DFT results

## AgCu2RuF8 (space group P-1)
r²SCAN results
bulk modulus B: 50 GPa

## C14H16CuN8O10 (space group P-1)
r2SCAN+rVV10 results
d$_{NN}$(O–H): 0.98 angstrom
d$_{NN}$(N–H): 1.02 angstrom
d$_{NN}$(C–H): 1.08 angstrom
d$_{NN}$(C–O): 1.23 angstrom
d$_{NN}$(C–N): 1.31 angstrom
d$_{NN}$(C–C): 1.39 angstrom

## AlIr$_4$Sr$_2$Si$_3$ (space group P$\bar{4}$m2)
r²SCAN results
optical reflectivity R at 450 nm: 48 %
optical reflectivity R at 550 nm: 48 %
optical reflectivity R at 633 nm: 54 %
optical reflectivity R at 650 nm: 54 %

## C$_6$H$_{34}$B$_{20}$N$_2$O$_2$ (space group P$\bar{1}$)
r2SCAN+rVV10 results
absolute value of the nuclear quadrupole coupling constant of nitrogen: 0.670 MHz
highest-frequency N NQR line: 0.637 MHz

## Ni3PtGa2 (space group Cmmm)
r²SCAN results
unscreened plasma energy of the conduction electrons: 4.08 eV
minimum unscreened plasma energy over polarizations: 3.37 eV
lowest plasmon energy ħω_pl: 17.05 eV
plasmonic figure of merit −ε′/ε″ at 633 nm: 0.34
total solar absorptance of an opaque surface: 39 %
luminous transmittance of a 10 nm thick film: 25 %

## NiSO$_4$ (space group Pmn2$_1$)
HSE results
maximum absolute local magnetic moment on Ni (atomic-sphere integration): 1.75 μB
observed: NiSO4 (orthorhombic, Cmcm): ordered moment = 2.1 μB (for Ni, 4.2 K)

## Ba3Lu2O7 (space group I4/mmm)
r²SCAN results
average Ba Bader charge: 1.56 e
average Lu Bader charge: 2.20 e
average O Bader charge: -1.30 e

## Zn$_2$IrNi (space group P4/mmm)
r²SCAN results
Ni-site V$_{zz}$: -0.67 ×10²¹ V/m²
asymmetry parameter η of the Ni EFG tensor: 0.00
absolute value of the nuclear quadrupole coupling constant of nickel: 2.63 MHz
highest-frequency Ni NQR line: 1.31 MHz
Zn-site V$_{zz}$: 4.56 ×10²¹ V/m²
asymmetry parameter η of the Zn EFG tensor: 0.64